Computed values

Q: What does r2SCAN give for an O vacancy (charge +1; the missing O was bonded to 2 In, 1 Ga and 1 Zn; nearest metals Ga at 1.9 Å, Zn at 2.0 Å, In at 2.2 Å, In at 2.3 Å and In at 3.7 Å) in a-InGaZnO4 cooled at a rate of 270 × 10¹² K/s (remark: not checked against measurements; a learned potential made the glass; it may ionize in a larger cell; this form is never the stable one in HSE06)?
A: The standard deviation of the complete electron paramagnetic resonance line shape from hyperfine coupling to indium, gallium and hydrogen nuclei is 177.3 mT, the rms width of the whole ESR spectrum from In, Ga and H hyperfine coupling with the dominant nucleus omitted is 91.4 mT and the spin participation ratio (as a fraction of a cell of about 170 atoms) is 0.161.

Q: What does r²SCAN+rVV10 give for wurtzite GaN with Mg on 8.33% of the cation sites and Hf on 8.33% of the cation sites (stress-free, one quasi-random Ga40Mg4Hf4N48 cell, lowest unconstrained path found for polarization reversal in 48 formula units) (remark: not checked against measurements)?
A: The ferroelectric switching energy barrier is 102.7 meV per formula unit.

Task: estimate the HSE06 on r²SCAN geometries result for an O atom (bonded to 3 Ga; 2.89 Å from the defect) at interstitial H (charge -1; as a hydroxyl; nearest metals Ga at 2.5 Å, Ga at 2.5 Å, Ga at 2.8 Å, Ga at 3.0 Å and Ga at 3.0 Å) in amorphous Ga2O3 (remark: such values missed their lab check; a learned potential made the glass; metals trap two of the electrons, and in HSE06 such forms are almost never as stable as charge +1; includes a lasting rearrangement of the glass; the sign means little, as η is near 1).
Answer: C_Q(¹⁷O) 5.14 MHz

Task: estimate the r2SCAN result for an O atom (bonded to 3 Ga; to 1 In and 2 Ga without the defect; 2.89 Å from the defect) at an O vacancy (charge 0; the missing O was bonded to 1 In and 2 Ga; nearest metals Ga at 1.4 Å, Ga at 2.0 Å, In at 2.1 Å, Ga at 3.4 Å and Ga at 3.4 Å) in amorphous In-Ga oxide (In:Ga = 1:2) (remark: such values missed their lab check; a learned potential made the glass).
Answer: C_Q(¹⁷O) 6.40 MHz and EFG asymmetry parameter η 0.69

Q: What does transition-state theory on optB88-vdW//r²SCAN+rVV10 give for the reaction O-[C4H12NSi]* + HfCpCl3 → O-Hf(C5H5)Cl2* + [C4H12NSi]Cl (HfCpCl3 = trichloro(cyclopentadienyl)hafnium) at a full inhibitor layer of bis(dimethylamino)dimethylsilane (bound by SiMe2(NMe2)2 + H* → SiC4H12N* + C2H7N; 1.7 per nm²), less one molecule per cell, on amorphous HfO2 surface with an OH density of 6.7 nm⁻² (cell footprint 1.19 nm², gas pressure set to 10 Pa) (remark: not checked against measurements; one patch of a glass that a learned potential made; with estimated vibrations)?
A: The log10 of the net rate per site in s⁻¹ at 150 °C, for this reaction in the absence of competing ones is -15.2, the log10 of the net rate per site in s⁻¹ at 250 °C, for this reaction in the absence of competing ones is -12.8 and the log10 of the net rate per site in s⁻¹ at 350 °C, for this reaction in the absence of competing ones is -11.2.

Q: What does rev-vdW-DF2//r²SCAN+rVV10 give for the reaction N-H* + HfCl4 → N-HfCl3* + HCl at a full inhibitor layer of acetylacetone (enol) (bound by Hacac + NH2* → C5H7O2* + NH3; 3.4 per nm²) on amorphous Si3N4 film surface with NH2 and NH site densities of 4.3 and 4.3 nm⁻², respectively (1.16 nm² supercell) (remark: not checked against measurements; its edge-sharing tetrahedra may be unusually reactive; one patch of a glass that a learned potential made; the slab has a lower form)?
A: The overall reaction energy, separated reactants to separated products is 1.26 eV.

Q: What does rev-vdW-DF2 give for Al(CH3CH(CH3)O)I* → AlI* + CH3CH(CH3)O* on the Al-terminated γ-TiAl(110) surface (remark: this method puts whole depositions too far uphill)?
A: The reaction energy with each species adsorbed separately is 0.36 eV.

Task: estimate the HSE06 result for a pair made of germanium incorporated on the silicon sublattice and an oxygen vacancy defect in quartz (SiO2) (space group P3221) (charge +1, spin 1/2, about C1 symmetry, nucleus: Ge with 3 O at 1.75 Å, part of the defect and with the most spin) (remark: this charge is never the stable one; the isotropic part lacks core polarization).
Answer: ⁷³Ge isotropic HF parameter a -652 MHz and uniaxial part (A∥ − A_iso)/2 of the Ge-73 hyperfine tensor -23.0 MHz

Q: What does ωB97M-V/SMD//B3LYP-D4 give for Si–O bond cleavage in SiH(OH)2–OSiH3 (hydrogen silsesquioxane cluster model) by HF with H3O⁺ in aqueous solution (associative reaction path, 1 M etchant as a preformed complex, 3 added explicit waters) (remark: this method missed its lab check)?
A: The contribution of the gas-phase electronic energy to Δ‡G at T = 25 °C is -25.8 kJ mol⁻¹, the implicit solvation contribution to the free energy barrier at 25 °C is 15.9 kJ mol⁻¹, the contribution of the zero-point energy change to the free energy of activation at 25 °C is 14.4 kJ mol⁻¹, the ΔH‡_thermal (25 °C, excl. ZPE) is -1.2 kJ mol⁻¹ and the entropic barrier −TΔS‡ at 25 °C is 55.6 kJ mol⁻¹.

Q: What does ωB97X-D3(BJ) give for gaseous PtO(OH)⁺ (singlet, cation of: hydroxooxoplatinum)?
A: The net Hirshfeld charge on the Pt atom is 0.83 e, the net Hirshfeld charge on the single-atom oxygen ligand of the central platinum is 0.01 e and the charge on the hydroxy group from Hirshfeld population analysis is 0.16 e.

Q: What does r²SCAN+rVV10 give for the reaction [C2H5S]* + HfCp(NMe2)3 → NMe2* + [C2H5S]Hf(C5H5)(NMe2)2 (HfCp(NMe2)3 = (cyclopentadienyl)tris(dimethylamido)hafnium) at a full inhibitor layer of ethanethiol (bound by EtSH → C2H5S* + ½ H2; 6.1 per nm²) on bare (111) face of copper (1.48 nm² supercell) (remark: not checked against measurements; a surface atom is drawn up, over an unknown barrier)?
A: The reaction energy to the adsorbed products, relative to the separated reactants is 2.16 eV.

Q: What does vdW-DF2 give for SiHCl3 adsorbed on bare Ru(0001) (coverage 0.99 per nm², reacted: split into SiCl2 (on Ru), H (on Ru) and Cl (on Ru), 1 Si-H and 1 Si-Cl bonds opened) (remark: the same calculation in r2SCAN+rVV10 missed its lab check; other products may be lower)?
A: The ΔE_ads, reactive, from the gas phase (exothermic < 0) is -2.13 eV.

Task: estimate the HSE06 on r²SCAN+rVV10 geometries result for Ce-doped polar orthorhombic HfO2 (Pca2₁) with Ce on 25% of cation sites (fully relaxed at zero stress, one Hf24Ce8O64 special quasirandom structure, uniform switching path that exchanges the polar and spacer layers) (remark: not checked against measurements).
Answer: ferroelectric switching energy barrier 30.2 meV per formula unit

Q: What does ωB97M-V//ωB97X-D3(BJ) give for the Pb⁺ + S⁻ ion-pair channel in gas-phase electron–PbS collisions (remark: not checked against measurements)?
A: The thermodynamic energy threshold E_thr at 0 K is 8.52 eV.

Task: estimate the HSE06-D3(BJ)//r²SCAN+rVV10 result for the reaction O-H* + O-ZnEt* → (O)2Zn* + C2H6 (later ligand exchange; following O-H* + ZnEt2 → O-ZnEt* + C2H6; the grafted Zn is bonded to one O and one OH of the surface) on wurtzite-phase ZnO(0001) ALD starting surface with 5.6 bridging hydroxyls (OH) per nm² (1.08 nm² surface cell) (remark: r2SCAN+rVV10 missed its lab check on barriers; may be largely strain; the polar slab has an unscreened field).
Answer: activation barrier 1.55 eV and reverse activation energy from the adsorbed products 0.72 eV

Task: estimate the r²SCAN+rVV10 result for the non-polar Pbcn phase of HfO2 with 6.25% of the cations replaced by Y and 6.25% by Nb (zero stress, one Hf28Y2Nb2O64 special quasirandom structure (SQS)) (remark: not checked against measurements).
Answer: minimum pseudocubic lattice parameter 4.921 angstrom, middle pseudocubic lattice parameter 5.207 angstrom and longest edge of the pseudocubic cell 5.715 angstrom

Task: estimate the r²SCAN on r²SCAN+rVV10 geometries result for the reaction Si-O + H2O → Si-OH + H-O of one molecule with one Si-O bond in a-La2Si2O7 (at a 1.59 Å scissile bond chosen as representative, where the attacked silicon has 4 O ligands and the leaving oxygen binds 1 Si and 2 La at 95° and 119° to the bond) (remark: barely checked against measurements; a learned potential made the glass; other bonds change too; probably about 0.2 eV too low, to judge by coupled cluster on molecules; the search is unsure in glasses with a metal; the attacked bond doesn't fully break).
Answer: energy of the transition state with respect to the separated reactants (free molecule and glass) 1.31 eV and activation barrier ΔE‡ referenced to the molecule's most stable precursor state at the bond 0.93 eV

Q: What does binary-encounter-Bethe (BEB) theory on Hartree-Fock orbitals with an ωB97M-V threshold give for gaseous SnCl3I (name: trichloroiodotin) (remark: not checked against measurements)?
A: The total electron-impact ionization cross section at 100 eV is 15.9 Å², the total electron-impact ionization cross section at 200 eV is 12.0 Å², the total electron-impact ionization cross section at 500 eV is 6.76 Å² and the total electron-impact ionization cross section at 1000 eV is 4.02 Å².

Q: What does HSE06 on r²SCAN+rVV10 geometries give for P-doped 2H-MoTe2 (P63/mmc, 6.25% of Te sites substituted, 1.6×10²¹ cm⁻³) (bulk layered structure, periodically repeated neutral impurities, r2SCAN+rVV10 lattice of the pure host, spin-orbit coupling not included) (remark: not checked against measurements; its carriers are neither clearly free nor bound)?
A: The band velocity relative to the undoped band's (corrected for the array's band folding, valence band, at the level that one hole per dopant would reach) is 1.03, the percentage of spectral weight left in the unfolded valence band at the level reached if each dopant contributed one hole is 85 %, the share of the band on P (valence band, at the level that one hole per dopant would reach) is 1.7 % and the share of the band on the replaced atom before doping (valence band, at the level that one hole per dopant would reach) is 1.2 %.

Task: estimate the scalar-relativistic r²SCAN result for a pair of neutral Sr and I atoms in vacuum (lowest state found, referenced to the free atoms) (remark: not checked against measurements).
Answer: interatomic potential at 2.4 Å -1.636 eV and interatomic potential at 2.6 Å -2.912 eV

Task: estimate the PBEsol result for Co solute substituting for Rh at the edge dislocation with Burgers vector 1/2⟨110⟩ in cubic Rh (space group Fm-3m) (b = 1/2⟨110⟩, line direction ⟨112⟩, slip plane (111), defect spacing of 9.3 Å along the line).
Answer: bulk value of the shortest Co bond length 2.65 angstrom, net charge on the cobalt atom from Löwdin population analysis, in the bulk 0.45 e and Hirshfeld moment on the Co atom in the bulk crystal 1.57 Bohr magnetons

Task: estimate the rev-vdW-DF2 result for (CH3)3CNH2_ads → (CH3)3CNH_ads + H_ads on silicon-terminated Mo5Si3(110) (remark: this method missed its lab check).
Answer: activation barrier relative to the adsorbed reactant 0.74 eV and transition-state energy referenced to the vapour-phase reactant -0.30 eV

Q: What does PBE0-D3(BJ)//ωB97X-D3(BJ) give for the gas-phase dissociative ionization e⁻ + GaMe2(iPr) → GaMe(iPr)⁺ + CH3 + 2 e⁻ (remark: not checked against measurements)?
A: The thermodynamic energy threshold E_thr at 0 K is 8.85 eV.

Task: estimate the transition-state theory on optB88-vdW//r²SCAN+rVV10 result for the reaction MoO2Cl2 → MoO2Cl* + Cl* at a full inhibitor layer of 1-hexyne (bound by BuCCH → C6H9* + ½ H2; 5.9 per nm²) on bare (110) face of molybdenum (cell footprint 1.54 nm², gas pressure set to 10 Pa) (remark: not checked against measurements; from a constrained structure, not a true saddle; the inhibitors move aside, over an unknown barrier; the product can fall back, so it assumes a further step that takes 1 s; the top may be a constrained point on the way into the layer; with estimated vibrations).
Answer: log10 of the net rate per site in s⁻¹ at 250 °C, for this reaction in the absence of competing ones -18.6, log10 of the net rate per site in s⁻¹ at 400 °C, for this reaction in the absence of competing ones -16.3 and log10 of the net rate per site in s⁻¹ at 550 °C, for this reaction in the absence of competing ones -15.9